PW91 gives Sn$_{4}$La$_{2}$NaKO$_{12}$ (Pmm2) (remark: doubtful) a hole conductivity effective mass (directional harmonic mean) of 1.918 m_0.